Calculated properties

Ruthenium incorporated on the aluminum sublattice (Ru<sub>Al</sub>) in zinc-blende AlP (defect charge +1, concentration 1e20 cm⁻³, carrier-phonon scattering not included) was studied in r2SCAN + T-matrix and Boltzmann transport (remark: this method missed its lab check on dopants that give free carriers; the defect's scattering is probably a little low), where its κ<sub>L</sub> reduction at 300 K equals 53 % and its extra thermal resistivity at T = 300 K equals 11 m K/kW.

Within hybrid DFT (HSE06), interstitial H (charge 0; as H on metal; nearest metals Zn at 1.7 Å, Ga at 2.5 Å, Ga at 2.8 Å, Ga at 2.9 Å and In at 2.9 Å) in amorphous indium gallium zinc oxide with an atomic ratio of In:Ga:Zn = 1:2:1 (remark: not checked against measurements; a learned potential made the glass) is found to have an energy relative to the average of the two neighboring charge states, positive if this configuration is never stable, with only the hydride counted at -1 of 2.59 eV.

Within hybrid DFT (HSE06), an interstitial carbon atom (C<sub>i</sub>) in ZrO<sub>2</sub> (P4<sub>2</sub>/nmc, no. 137) (Δμ<sub>i</sub> = 0 for all elements, relative to the elemental phases) (remark: a lower state may be missing; not checked against measurements) is found to have an energy of formation for net charge -2 with the electron chemical potential at the VBM of 13.10 eV.

An O atom (bonded to 3 In and 1 Zn at 2.07 to 2.20 Å) in amorphous indium gallium zinc oxide with an atomic ratio of In:Ga:Zn = 2:1:2 (defect-free, melt-quenched sample 5) was studied in HSE06 on r2SCAN geometries (remark: such values missed their lab check; a learned potential made the glass), where its ¹⁷O quadrupolar coupling constant C_Q equals -3.13 MHz.

An O atom (in C12H28HfO4; bonded to C and Hf, and to Si of the surface) of reacted Hf(OiPr)4 (split into C9H21HfO3 (on O) and C3H7O (on Si)) on amorphous SiO<sub>2</sub> with a surface Si-CH<sub>3</sub> density of 4.1 nm⁻² (surface coverage 0.34 nm⁻²) was studied in r2SCAN ΔSCF on r2SCAN+rVV10 geometries (remark: not checked against measurements; one small patch, and a learned potential made the glass; other products may be lower), where its core-level O 1s binding-energy shift (relative to O bonded to C and Hf in gaseous Hf(OiPr)4) equals 1.20 eV, its initial-state part of the O 1s shift (relative to O bonded to C and Hf in gaseous Hf(OiPr)4) equals 1.56 eV and its final-state (screening) part of the O 1s shift (relative to O bonded to C and Hf in gaseous Hf(OiPr)4) equals -0.36 eV.

An aluminum–tantalum defect pair (Al<sub>Sn</sub>–Ta<sub>Sn</sub>) in rutile SnO<sub>2</sub> (Q = +1, S = 1/2, point group ~Cs) was studied in PBEsol on HSE06 geometries, where its summed spin population Σρ(Al) equals -0.01 electrons, its summed spin population Σρ(O) equals 1.03 electrons, its summed spin population Σρ(Sn) equals -0.03 electrons and its summed spin population Σρ(Ta) equals 0.00 electrons.

An O atom (of a hydroxyl; neighbours Zn at 1.99 Å (which has 4 O), Zn at 2.02 Å (5 O), Zn at 2.08 Å (4 O); H at 0.985 Å; 0.99 Å from the defect) at interstitial H (charge -1; as a hydroxyl; nearest metals In at 2.2 Å, Zn at 2.3 Å, Zn at 2.3 Å, Zn at 2.5 Å and Zn at 2.8 Å) in amorphous In-Zn oxide (In:Zn = 1:1) was studied in r2SCAN ΔSCF (remark: a learned potential made the glass; it may ionize in a larger cell; metals trap two of the electrons, and in HSE06 such forms are almost never as stable as charge +1; without the cell's charged background, about 0.2 eV higher per unit of positive charge), where its ΔE<sub>B</sub>(O 1s) with respect to the pristine-film O average equals 1.58 eV.

Within r2SCAN (VASP), Li on an interstitial site at the deformation-type I2 stacking fault on (0001) in CdSe (P6<sub>3</sub>mc, no. 186) (+1 charge state, referenced to its preferred bulk site on the energetically favored side of the polar fault) (remark: not checked against measurements; uncertain by about 0.01 eV from the potential step across the fault) is found to have a relative defect energy ΔE at a site neighbouring 4 Se, 1.3 Å from the fault mid-plane on the anion-face side of -0.163 eV, a site energy E<sub>site</sub> for a position adjacent to 4 Cd and 6 Se, offset 1.3 Å from the middle of the fault toward the cation-polar face of 0.246 eV, an E<sub>site</sub> (2.2 Å from the fault midplane toward the cation face, neighbors: 4 Se) of -0.144 eV, a site energy at 2.2 Å from the fault center toward the anion face, next to 4 Cd and 6 Se of 0.223 eV, a relative defect energy ΔE at a site neighbouring 3 Se, 5.0 Å from the fault mid-plane on the anion-face side of 0.006 eV and an E<sub>site</sub> (5.7 Å from the fault midplane toward the cation face, neighbors: 3 Se) of 0.054 eV.

Randomly placed interstitial N atoms in CoSi (P213) (3.1 per 100 lattice sites, begun with parallel moments) was studied in DFT (PBEsol), where its minimum N–N nearest-neighbor distance equals 2.82 Å, its minimum N–Co nearest-neighbor distance equals 1.81 Å, its minimum N–Si nearest-neighbor distance equals 1.69 Å, its minimum Co–Co nearest-neighbor distance equals 2.47 Å, its minimum Co–Si nearest-neighbor distance equals 2.15 Å and its minimum Si–Si nearest-neighbor distance equals 2.37 Å.

A C atom (in C12H29N3Ta; bonded to N and 3 C) of the adsorbed product of the step O-H* + Ta(NtBu)(NEt2)3 → O-Ta(NtBu)(NEt2)2* + HNEt2 on a-Ta<sub>2</sub>O<sub>5</sub> with OH coverage of 4.7 nm⁻² (surface coverage 0.79 nm⁻²) was studied in HSE06 ΔSCF on r2SCAN+rVV10 geometries (remark: its lab check passed, but had no case like this; one small patch, and a learned potential made the glass; the surface is metastable, as it has a lower form; the product may have lower forms), where its C 1s binding energy (referenced to the vacuum level of the adsorbate-free surface, calibrated to one measured line) equals 289.94 eV.

Within r2SCAN-D4//ωB97X-D3(BJ), gaseous RuOBr4 (name: tetrabromooxoruthenium) (remark: not checked against measurements; this method's vertical and adiabatic electronic energies are in an impossible order, so at least one is poor) is found to have an ionization energy without geometry relaxation of 9.07 eV and an adiabatic ionization energy (rearranged cation) of 9.39 eV.

Within transition-state theory on r2SCAN+rVV10, a single Co adatom on Mo(110) with Ga in a quarter of its top layer (remark: not checked against measurements; the added element's arrangement is assumed; the prefactor is assumed, and may be tenfold off) is found to have a per-path rate constant for adatom exchange with a surface atom at 25 °C of 0.016 s⁻¹, a per-path rate constant for adatom exchange with a surface atom at 100 °C of 11 s⁻¹, a per-path rate constant for adatom exchange with a surface atom at 250 °C of 18000 s⁻¹ and a per-path rate constant for adatom exchange with a surface atom at 400 °C of 1.1e+06 s⁻¹.

NbI<sub>5</sub> + SiH<sub>4</sub> → Nb(SiH<sub>3</sub>)I<sub>4</sub> + HI (silylation, gas phase) was studied in ωB97X-D3(BJ), where its ΔS<sub>r</sub>(T = 298 K, P = 1 bar) equals 9.9 J/(mol K).

the reaction WO(C2H5)F3* + H* → WOF3* + C2H6* on W(110) was studied in rev-vdW-DF2, where its W-C separation at the saddle point for the dissociating bond equals 2.33 Å, its forming C-H bond distance at the TS equals 1.46 Å, its magnitude of the imaginary frequency at the transition state in the rigid-slab approximation equals 822 cm⁻¹, its net QTAIM charge on the adsorbate in the transition state equals -1.57 e and its ZPE difference between transition state and initial state equals 0.03 eV.

A lattice W atom given an initial recoil energy in WSe<sub>2</sub> (2H polytype, coordinated by 6 Se, 150-atom supercell, T = 0 K, r2SCAN+rVV10 lattice parameters, recoil direction about 3° from [0001] and 48° from the direction to a bonded neighbor, impact parameter 0.2 Å with the Se atom 4.9 Å ahead) was studied in r2SCAN molecular dynamics (remark: not checked against measurements), where its TDE for any surviving defect equals 16.4 eV and its E<sub>d</sub> (Frenkel defect, not necessarily of the primary knock-on atom) equals 16.4 eV.

Ta on Nb's site at the 1/2⟨111⟩ 71° mixed dislocation in Nb (Im-3m) (Burgers vector 1/2⟨111⟩, line along ⟨111⟩, glide plane (110), one defect per 8.5 Å of line) was studied in DFT (PBEsol) (remark: the same calculation in r2SCAN missed its lab check in other metals; only the best place tried, as it's hardly bound or is repelled), where its dislocation binding energy E<sub>b</sub> (E<sub>b</sub> > 0 means attraction) equals -0.01 eV.

a tetragonal P4mm BaTiO<sub>3</sub>(001) ferroelectric capacitor with Pt(001) electrodes under short-circuit boundary conditions (17 cation planes thick, ending in TiO2, fcc Pt strained to fit the film, abrupt single-domain model, with Hf in place of all the outermost cations at its top interface, polarized toward the top interface, reached by spontaneous reversal from the opposite polarity, planes counted from the interface that the polarization points away from) was studied in r2SCAN+rVV10 (remark: not checked against measurements), where its polar cation–anion offset (out of plane, cation plane no. 13) equals 0.15 Å, its polar cation–anion offset (out of plane, cation plane no. 14) equals 0.13 Å, its polar cation–anion offset (out of plane, cation plane no. 15) equals 0.15 Å, its polar cation–anion offset (out of plane, cation plane no. 16) equals 0.11 Å and its polar cation–anion offset (out of plane, cation plane no. 17) equals 0.34 Å.

Within BEEF-vdW on rescaled rev-vdW-DF2 geometries, Ir in place of one Rh atom 2.3 Å below the Al/Rh-terminated RhAl(110) surface (remark: the same calculation in rev-vdW-DF2 missed its lab check on pure metals) is found to have an E<sub>sub</sub> (Ir replacing Rh, solid Ir and Rh as references) of 0.29 eV.

Within PBEsol on r2SCAN+rVV10 geometries, a ferroelectric Pca2_1 ZrO<sub>2</sub>(111) film sandwiched between Ru(0001) electrodes under short-circuit conditions (6 cation planes thick, hcp Ru strained to fit the film, abrupt single-domain model, polarization counted from cubic fluorite, with 1/2 O removed and 1/2 F added for each outermost cation at its top interface, at the bottom electrode) (remark: the same calculation in r2SCAN+rVV10 missed its lab check; includes any change in the interface's bonding) is found to have an n-type Schottky barrier for P away from the electrode relative to P toward it of -0.25 eV.

Within hybrid DFT (HSE06), C replacing O, plus added H, near the interface of an amorphous HfO<sub>2</sub> layer on amorphous InGa<sub>3</sub>Zn<sub>2</sub>O<sub>8</sub> (6.8 Å into the a-InGa<sub>3</sub>Zn<sub>2</sub>O<sub>8</sub> from interface 2) (remark: one site in one model) is found to have a net spin magnetic moment in charge state 0 of 1 Bohr magnetons and a largest atomic Hirshfeld spin population, on C, charge state 0 of 0.63 Bohr magnetons.

Within RPBE on r2SCAN geometries, the recoil ejection of Al(OH) from the surface of hydroxylated α-Al2O3(0001), with 5.1 terminal OH and 5.1 bridging OH per nm² (kick along the outward normal to the group Al(OH) as a whole, which has 3 Al-O bonds to the surface and whose Al lies 2.31 Å below the highest atom, 1.37 nm² cell at 0 K) (remark: not checked against measurements) is found to have a neutral Al(OH) removal energy at frozen geometry of 9.58 eV.

an O vacancy with added Cl near the interface of Si4O5N2 on Si(001) (0.3 Å into the amorphous Si4O5N2 from interface 1) was studied in DFT (r2SCAN) (remark: one site in one model; its depth differs with its charge; not checked against measurements), where its detachment energy of chlorine as a free atom, with the charge state staying at 0 equals 2.11 eV and its dissociation energy to release a free Cl atom with the Fermi level at midgap of Si (positive if bound) equals 2.11 eV.

Within r2SCAN with half a core hole, an O atom (neighbours Ga at 1.90 Å (which has 5 O), Zn at 2.05 Å (4 O), Zn at 2.06 Å (4 O), In at 2.16 Å (7 O)) in amorphous In-Ga-Zn oxide (In:Ga:Zn = 4:1:1) (defect-free, quenched sample 6, 1 eV broadening, energy scale calibrated to ZnO's measured peak) (remark: such values missed their lab check; a learned potential made the glass) is found to have a photon energy at which the O K-edge absorption cross section first reaches 0.25 Mb of 532.06 eV, a spectral centroid E<sub>c</sub> of the oxygen K-edge absorption in the range 528 to 548 eV of 538.94 eV, an O K-edge XANES peak energy (peak 1 of 5) of 533.7 eV, an energy position of oxygen K-edge XANES peak 2 of 5 of 536.1 eV, a hν at O K-edge XAS peak 3 of 5 of 539.2 eV and an O K-edge NEXAFS peak position (4th of 5) of 541.4 eV.

Within r2SCAN+rVV10, the etch step *OH + *OH → *O + H2O(g) (H2O forming from OH and a neighbouring OH; once the site has reacted with 2 HCl) on In<sub>2</sub>O<sub>3</sub>(111) (bixbyite, Ia-3, clean surface) (in-plane cell area of 1.78 nm²) (remark: not checked against measurements; the initial surface may have a lower form; the product is barely a minimum) is found to have an energy change to the adsorbed products prior to desorption of 1.51 eV.

A lithium–titanium defect pair (Li<sub>Al</sub>–Ti<sub>Al</sub>) in AlN (charge -1, atom: Ti with 4 N at 1.83 to 1.99 Å, part of the defect) was studied in HSE06 ΔSCF on r2SCAN geometries (remark: such values missed their lab check, which had only other elements), where its Ti 2p core-level binding energy shift relative to substitutional Ti on the Al site in charge state +1 equals -1.25 eV.

heavily As-doped γ-InSe (R3m), [As] = 5.3×10²⁰ cm⁻³ (3.12% of Se sites) (bulk layered crystal, periodic neutral dopants, site beside 3 In (lower half of its layer, along z), undoped r2SCAN+rVV10 lattice, site symmetry 3m, no SOC) was studied in LAK on r2SCAN+rVV10 geometries (remark: not checked against measurements; another form is close in energy, and other methods may prefer it), where its E<sub>V</sub> − E<sub>F</sub> equals 0.266 eV and its energy difference between the conduction band edge and the Fermi level (E<sub>c</sub> − E<sub>F</sub>) equals 1.325 eV.

Within hybrid DFT (HSE06), iridium incorporated on the zinc sublattice (Ir<sub>Zn</sub>) in ZnO (charge 0, spin 3/2, about C3v symmetry, nucleus: Zn with 4 O at 1.96 to 1.98 Å, 3.26 Å from the atom with the most spin, mean of 6 alike) (remark: the isotropic part lacks core polarization) is found to have a smallest-magnitude principal value of the ⁶⁷Zn hyperfine tensor of -1.09 MHz, a ⁶⁷Zn principal hyperfine coupling constant (intermediate in magnitude) of -1.33 MHz and a largest-magnitude principal value of the ⁶⁷Zn hyperfine tensor of -1.79 MHz.

Within HSE06-D3(BJ)//r2SCAN+rVV10, the etch step (*Ge)2GeBr2 → the surface without it + GeBr2(g) (GeBr2 leaving; once the site has reacted with 1 Br2) on Br-Ge(100) surface (2×1, 1 Br on each dimer atom) (in-plane cell area of 1.28 nm²) (remark: r2SCAN+rVV10 missed its lab check on desorption; includes the strain of a crowded layer; one ligand starts as a bridge to another atom; other bonds change too) is found to have a desorption energy of the gas-phase product of 0.50 eV.

Within hybrid DFT (HSE06), a Si vacancy with added 2 H near the interface of pseudomorphic Si0.5Ge0.5 on Si(001) (distance from interface 1 into the Si: 3.4 Å) (remark: one site in one model; this method missed its lab check) is found to have a Fermi-contact term A<sub>iso</sub> for Si-29, atom of highest spin density, q = -1 of -415.9 MHz.

Within RPBE on r2SCAN+rVV10 geometries, one Ga adatom on free-standing monolayer 1H-MoS<sub>2</sub> with three vacant S columns around one ring (remark: not checked against measurements; leaving the opening costs more) is found to have a penetration barrier through the sheet from the landing site of 1.51 eV and a penetration barrier through the sheet from the most stable site of 1.19 eV.

Within DFT (r2SCAN), S_Te at the Te core of the 30° Shockley partial dislocation in ZnTe (F-43m, no. 216) (dislocation with b = 1/6⟨112⟩ and u = ⟨110⟩ on the (111) slip plane, lowest-energy core found, one defect per 17.3 Å of dislocation) (remark: not checked against measurements) is found to have a core-site defect level (+2/0) above bulk E<sub>v</sub> of 0.48 eV.

the gas-phase protolysis IrF6 + CH3CH2OH → Ir(CH3CH2O)F5 + HF was studied in PBE0-D3(BJ)//ωB97X-D3(BJ) (remark: the same calculation in ωB97M-V missed its lab check on transition metals' reaction enthalpies; strong spin-orbit coupling is left out), where its Δ<sub>r</sub>H(298 K) equals -70.3 kJ mol⁻¹.